Calculated properties

When the Mo(110)/wz-Al0.67Sc0.33N(0001)/Mo(110) heterostructure under short-circuit conditions (8 cation planes thick, ordered alloy with zigzag chains of the rarer cation, bcc Mo strained to fit the film, abrupt single-domain model, with 1/3 N added for each outermost cation at its top interface, polarized away from the top interface) is calculated with r2SCAN+rVV10 (remark: not checked against measurements), the mean out-of-plane polar cation-anion offset in the bulk is 0.50 Å. When gaseous CFClI (name: chlorofluoroiodomethyl radical) is calculated with binary-encounter-Bethe (BEB) theory on Hartree-Fock orbitals with an ωB97M-V threshold (remark: this method missed its lab check), the peak total electron-impact ionization cross section is 10.2 Å². We ran HSE06-D3(BJ)//r2SCAN+rVV10 on the reaction Sn-O-H* + Ti(OMe)4 → Sn-O-Ti(OMe)3* + MeOH (next cycle's ligand exchange; following O-H* + SnCl4 → O-SnCl3* + HCl and then O-SnCl3* + H2O → O-SnCl2(OH)* + HCl and then O-SnCl2(OH)* + H2O → O-SnCl(OH)2* + HCl and then O-SnCl(OH)2* + H2O → O-Sn(OH)3* + HCl; the grafted Sn is bonded to one O and one OH of the surface) on α-cristobalite SiO2(101) with 4.9 single silanols per nm² (1.63 nm² cell) (remark: not checked against measurements; the starting surface has a lower form) and found that its adsorption energy before reaction (negative if bound) is -1.90 eV and its reaction energy (from the separated reactants to the separated products, at the best site found) is -0.88 eV. We ran HSE06 on nitrogen substituting for oxygen paired with nitrogen substituting for oxygen (N_O–N_O) in monoclinic hafnium(IV) oxide in P21/c, No. 14 (on O bonded to 4 Hf at 2.20 Å on average and O bonded to 4 Hf at 2.20 Å on average, magnetization 0 μB per cell at charge 0 and 1 μB per cell at charge -1, not the lowest-energy form at charge 0) (remark: one charge is never the lowest (negative U); a lower electronic state was found; the carrier changes its orbital on the way; such barriers missed their lab check, and real ones can be far lower) and found that its Marcus capture barrier (electron capture at charge 0) is 0.01 eV. We ran r2SCAN+rVV10 on the band of the antisymmetric Mo-O stretch of O bonded to Mo and Rh (one mode per cell) at the reacting site before the step MoO2Cl* → MoO2* + Cl* (earlier: MoO2Cl2 dissociates at its bond to Cl) on pristine Rh(111) slab (A_cell = 1.0 nm²) (remark: not checked against measurements) and found that its infrared intensity (per cell, field normal to the surface) is 0.0 km/mol. When an O atom (neighbours Ga at 1.85 Å (which has 4 O), Ga at 1.87 Å (4 O), Ga at 1.91 Å (5 O); 2.41 Å from the defect) at an O vacancy (charge +2; the missing O was bonded to 1 In and 3 Ga; nearest metals Ga at 2.1 Å, Ga at 2.2 Å, Ga at 2.3 Å, In at 2.5 Å and Ga at 3.1 Å) in amorphous In-Ga-Zn oxide (In:Ga:Zn = 1:4:1) is calculated with LAK with a full core hole on r2SCAN geometries (remark: such values missed their lab check; a learned potential made the glass; includes a lasting rearrangement of the glass), the shift of the onset of the O K-edge absorption (relative to the same atom without the defect) is 0.15 eV and the shift of the centroid of the O K-edge absorption (relative to the same atom without the defect) is -0.25 eV. We ran LAK on r2SCAN geometries on an O atom (bonded to 3 In and 1 Zn; 3.85 Å from the defect) at an O vacancy (charge +2; the missing O was bonded to 2 In and 2 Zn; nearest metals Zn at 2.1 Å, In at 2.3 Å, Zn at 2.5 Å, In at 3.0 Å and In at 3.6 Å) in indium zinc oxide (amorphous, 1 In per 1 Zn) (remark: such values missed their lab check; a learned potential made the glass; includes a lasting rearrangement of the glass) and found that its quadrupole coupling C_Q of ¹⁷O is 1.04 MHz. When a C atom (in C2F3O2; bonded to 2 O and C) of the adsorbed product of the step OH* + CF3COOH → O2CCF3* + H2O on bixbyite (Ia-3) In2O3 with a hydroxylated (111) face carrying bridging OH at an areal density of 3.4 nm⁻² (adsorption density 0.56 nm⁻²) is calculated with PBEsol ΔSCF on r2SCAN+rVV10 geometries (remark: its lab check passed, but had no case like this; the product may have lower forms; less sure, as electrons probably drifted into a level that the hole pulls down), the core-level C 1s binding energy (from the vacuum level of the adsorbate-free surface, calibrated to one measured line) is 293.17 eV. We ran r2SCAN+rVV10//rev-vdW-DF2 on the reaction Ru(chd)(CO)3* → Ru(cyclo[CH2CHCHCHCHCH])(CO)3* + H* on Al-terminated RuAl(100) precovered with 1.9 CH3CH(CH2)CH3 per nm² (1.61 nm² cell, chd: 1,3-cyclohexadiene) (remark: the same calculation in rev-vdW-DF2 missed its lab check on clean surfaces' barriers) and found that its activation barrier from the adsorbed reactant is 1.15 eV. We ran ωB97M-V//ωB97X-D3(BJ) on an intermediate in the insertion reaction MoO2Cl2 + GeH2 → MoO2(GeH2Cl)Cl in the gas phase (spin multiplicity 1, containing both the breaking and the forming bonds) (remark: not checked against measurements) and found that its enthalpy at 298 K relative to the separated reactants is -127.5 kJ/mol. We ran HSE06 on r2SCAN geometries on an In atom (bonded to 5 O; 3.83 Å from the defect) at an O vacancy with one H 2.5 Å away (charge -1; as H on metal; the missing O was bonded to 2 In and 1 Ga; the metals nearest to the vacant site are In at 1.4 Å, Ga at 1.6 Å, In at 2.2 Å, In at 3.2 Å and In at 3.5 Å) in amorphous In-Ga-Zn oxide (In:Ga:Zn = 10:1:1) (remark: such values missed their lab check, which had only other elements; a learned potential made the glass; metals trap two of the electrons, and in HSE06 such forms are almost never as stable as charge +1) and found that its quadrupole coupling C_Q of ¹¹⁵In is 195 MHz. When the band of the antisymmetric deformation of CH3 bonded to N (4 modes per cell) at the reacting site after the step SiMe3(NMe2) → SiMe3* + NMe2* on p(2×2) asymmetric-dimer phase of bare Ge(100) (A_cell = 1.3 nm²) is calculated with rev-vdW-DF2 (remark: not checked against measurements; the product may have lower forms), the infrared intensity (per cell, field normal to the surface) is 3.7 km/mol. When RhCl(CO)2 adsorbed on Si-terminated MnP-type RhSi(011) (axes b < a < c) precovered with 7.6 CH3 per nm² (lateral cell area: 1.58 nm²) is calculated with rev-vdW-DF2 (remark: this method missed its lab check on clean surfaces; the surface itself rearranges; the layer rearranges into a higher form than its reference, and a lower one may exist; it may split as it lands; the search may have missed a lower arrangement of the layer), the change in adsorption energy from the clean surface (positive if weaker) is 1.59 eV. When tetragonal copper dialuminide in I4/mcm, No. 140 (C16 structure, (110)[001] shear, all other stress components relaxed) is calculated with r2SCAN (remark: the structure may change to another form before the highest stress; past the first instability in r2SCAN), the true shear stress (at 38.5% shear strain) is 8.51 GPa. We ran TASK on Al-on-Si substitution near the interface of a nitrided SiO2 layer on 4H-SiC(11-20) (depth 2.1 Å in 4H-SiC, interface 1) (remark: one site in one model; shallow levels aren't counted) and found that its stable charge across the gap of 4H-SiC is -1 e. We ran ωB97M-V/SMD//B3LYP-D4 on the aqueous reaction H2O + Ge(GeH3)3(OGeH3) → GeH4 + Ge(OH)(GeH3)2(OGeH3) (undissociated molecules at 1 mol/L in pure water, no explicit solvent) (remark: checked against only a few measurements) and found that its Gibbs energy of reaction at 25 °C is -12.9 kJ/mol and its electronic energy of reaction is 7.1 kJ/mol. We ran ωB97M-V/SMD//B3LYP-D4 on Si–Sn bond cleavage in SiH2(OH)-SnH3 (a cluster model of SiGeSn) by HF2⁻ in aqueous solution (3 extra explicit H2O, [etchant] = 1 M, associative pathway) (remark: this method missed its lab check; no saddle was found, so a constrained structure stands in for it) and found that its Gibbs energy of the first transition state relative to the separated reactants (Si-F forms, 25 °C) is 41.7 kJ/mol. When atomic Fe on a single PtSe2 sheet (1T polytype, isolated adatom) is calculated with r2SCAN+rVV10 (remark: this method missed its lab check on metal adatoms; may depend on the cell and k-mesh), the adsorption energy from the free atom (negative if bound) is -2.176 eV. We ran r2SCAN on r2SCAN+rVV10 geometries on a Sn atom (bonded to Ir of the surface) of intact adsorbed SnCl4 on pristine iridium (111) substrate (adsorption density 0.98 nm⁻²) (remark: partly dissociated, with a bond stretched by over 18%; at best metastable, as a reacted form is lower) and found that its Bader charge of Sn (ground state) is 1.11 e, its Bader charge of Sn (with the core hole, counting its charge) is 1.14 e and its adsorbate's gain of Bader electrons with the core hole (which overstates the charge transfer) is 0.91. We ran LDA on r2SCAN+rVV10 geometries on a short-circuited Pt(111)/Hf0.5Zr0.5O2(111)/Pt(111) capacitor with the film in the ferroelectric Pca2_1 phase (6 cation planes thick, ordered alloy, fcc Pt strained to fit the film, abrupt single-domain model, polarization counted from cubic fluorite, with 1/2 O removed and 1/2 N added for each outermost cation at its top interface) (remark: not checked against measurements; an electrode reconstructed; an energy is sensitive to the k-mesh) and found that its energy difference between the polarities (polarized up minus down) is 0.28 J/m². We ran rev-vdW-DF2 on an ordered monolayer of the phosphonic acid C18H39O3P (R-PO(OH)2 → RPO3H* + ½ H2, R = octadecyl) on pristine (111) facet of Pd (packing density 5.09 molecules/nm², 1 per supercell) (remark: r2SCAN+rVV10's magnetism here may be an artefact) and found that its number of gauche bonds in the tails is 0 per cell, its mean number of bonds to the surface is 2 per molecule and its mean bond length from the molecule's O to the surface's Pd is 2.14 Å. When the gas-phase ligand exchange Ru(acac)2(CO)2 + Al(CH3)2Cl → Ru(acac)Cl(CO)2 + Al(acac)(CH3)2 (acac: acetylacetonate) is calculated with ωB97X-D3(BJ), the transition-state entropy at 298 K and 1 bar (relative to the separated reactants, singlet path, step 2 of 2) is -218.5 J/(mol K) and the zero-point contribution to the transition-state enthalpy (relative to the separated reactants, singlet path, step 2 of 2) is 6.3 kJ/mol. We ran DD-PBE0 on r2SCAN geometries on an Rh atom inserted into amorphous ZrSiO4 (in the 0 charge state, mean over the most stable site of each cell) (remark: not checked against measurements; a learned potential made the glass) and found that its solution energy (against a free Rh atom) is -2.08 eV. When an In atom (neighbours O at 2.13, 2.13, 2.16, 2.16, 2.29 and 2.43 Å; nearest metal Ga at 3.02 Å; 3.85 Å from the defect) at an O vacancy (charge +1; the missing O was bonded to 2 In and 1 Ga; nearest metals In at 2.0 Å, Ga at 2.0 Å, In at 2.0 Å, In at 3.5 Å and In at 3.9 Å) in amorphous In-Ga oxide (In:Ga = 2:1) is calculated with LAK on r2SCAN geometries (remark: a learned potential made the glass; the structure isn't a minimum in HSE06; it may ionize in a larger cell; this form is never the stable one in HSE06), the net s spin on the atom (in its PAW sphere) is 0.003 electrons, the net p spin on the atom (in its PAW sphere) is 0.000 electrons and the net d spin on the atom (in its PAW sphere) is 0.001 electrons. When a vacancy on the indium sublattice paired with tin substituting for gallium (V_In–Sn_Ga) in monoclinic indium gallium zinc oxide in P2/m, No. 10 (cation-ordered model, 6-fold O-coordinated In site, mean neighbour distance 2.19 Å, spin moment 1 μB at charge -1 and 0 μB at charge -2) is calculated with DD-r2SCAN (remark: the same atoms are lower as another defect; such values missed their lab check), the emission width at 0 K (electron capture at charge -1) is 0.52 eV and the emission width at 0 K (hole capture at charge -2) is 0.48 eV. When a Ga atom (neighbours O at 1.81, 1.82 and 1.88 Å; H at 1.66 Å; nearest metal Zn at 2.93 Å; 1.66 Å from the defect) at an O vacancy holding two H (charge +2; as one H on metal and a hydroxyl; the missing O was bonded to 2 Ga and 1 Zn; nearest metals Zn at 1.7 Å, Ga at 1.8 Å, Ga at 3.0 Å, Ga at 3.1 Å and Ga at 3.6 Å) in gallium zinc oxide (amorphous, 1 Ga per 1 Zn) is calculated with r2SCAN (remark: not checked against measurements; a learned potential made the glass; includes a lasting rearrangement of the glass; without the cell's charged background, about 0.2 eV higher per unit of positive charge; with the core hole its sign may differ), the initial-state Ga 1s binding-energy shift (relative to its element's mean in the defect-free film) is 0.63 eV and the initial-state Ga 1s binding-energy shift (relative to the same atom without the defect) is 0.57 eV. We ran PBE0-D3(BJ)/SMD//B3LYP-D4 on the reaction GeH2(GeH3)-GeH3 + H2O (Ge-Ge cleavage, aqueous, Ge cluster model) (direct mechanism in pure water, no adduct, 2 extra explicit H2O) (remark: this method missed its lab check; in ωB97M-V/SMD it lies below a neighboring minimum, so is no barrier from that side) and found that its Gibbs energy of the second transition state relative to the separated reactants (2 H transfers, 25 °C) is 158.3 kJ/mol. We ran CCSD(T)//ωB97X-D3(BJ) on the gas-phase oxidative-addition pathway from Pt(CH3)2(CO) + HBr to PtH(CH3)2Br(CO) (remark: the same calculation in ωB97M-V missed its lab check on transition metals' reaction enthalpies; a species has a lower, rearranged form) and found that its reaction enthalpy at 298 K is -72.5 kJ/mol. We ran DD-r2SCAN on carbon substituting for oxygen (C_O) in ordered Hf0.5Zr0.5O2 in Pc, No. 7 (on the O sublattice with 1 Hf and 2 Zr neighbours, average bond length 2.11 Å, total magnetization 1 μB for q = +1 and 0 μB for q = 0, in a metastable structure at q = +1) (remark: one charge is never the lowest (negative U); the host also self-traps holes; such barriers missed their lab check, and real ones can be far lower) and found that its classical capture barrier from the configuration-coordinate curves (hole capture at charge 0) is 1.23 eV and its Marcus capture barrier (hole capture at charge 0) is 1.21 eV. When wurtzite GaN with Ca on 16.7% of the cation sites and Si on 16.7% of the cation sites ((0001) film at 0% biaxial strain, one quasi-random Ga32Ca8Si8N48 cell) is calculated with r2SCAN+rVV10 (remark: this method missed its lab check), the optical permittivity perpendicular to c is 5.34 and the optical permittivity along c is 5.43. When MoI4* → MoI3* + I* on the Si-terminated tetragonal MoSi2(112) surface with 4.0 N(CH3)2/nm² preadsorbed (lateral cell area: 1.24 nm²) is calculated with harmonic transition-state theory on r2SCAN+rVV10//rev-vdW-DF2 (remark: the same calculation in rev-vdW-DF2 missed its lab check on clean surfaces' barriers; it may split as it lands; the saddle has no imaginary mode on a rigid slab; the layer rearranges into a higher form than its reference, and a lower one may exist; may be too fast, as any rise to the separated fragments isn't counted), the log10 of the forward rate constant in s⁻¹ (200 °C) is 5.7, the log10 of the forward rate constant in s⁻¹ (300 °C) is 6.8 and the log10 of the forward rate constant in s⁻¹ (400 °C) is 7.5. When the reaction Zr-O + HCl → Zr-Cl + H-O of one molecule with one Zr-O bond in vitreous Zr2Al2O7 (one 2.32-Å bond chosen as typical, the Zr under attack bonded to 8 O, the departing O to 2 Al and 2 Zr at 95°, 97° and 107° to that bond, in the reacted structure) is calculated with r2SCAN+rVV10 (remark: a learned potential made the glass; other bonds change too; the molecule falls apart with no barrier; the attacked bond doesn't fully break), the distance from the attacked Zr to the leaving O is 2.24 Å, the distance from the attacked Zr to the molecule's Cl is 2.73 Å, the distance from the molecule's Cl to the transferred H is 3.59 Å and the distance from the leaving O to the transferred H is 1.00 Å.